Computed values

transition-state theory on r²SCAN+rVV10 (no better than guessing on published processes) predicts that the initial uptake of Hf(NO3)4 after the inhibitor bis(dimethylamino)dimethylsilane (100 Pa; a layer with a one-molecule gap in each cell wherever it stays) on clean W(110) vs. a-Si$_3$N$_4$ bearing 4.3 NH$_2$/nm² and 4.3 NH/nm² (10 Pa precursor partial pressure) (remark: this method missed its lab check on sticking probabilities; first steps on ideal surfaces, not a film's selectivity; one patch of a glass that a learned potential made; the slab has a lower form; this approach missed its lab check on selectivity; uptake on Si3N4 may be too high; uptake on W(110) may be too high) has a log10[uptake rate on W(110) / uptake rate on Si$_3$N$_4$] at 150 °C of 0.0, a log10[uptake rate on W(110) / uptake rate on Si$_3$N$_4$] at 250 °C of 0.7 and a log10[uptake rate on W(110) / uptake rate on Si$_3$N$_4$] at 350 °C of 1.7.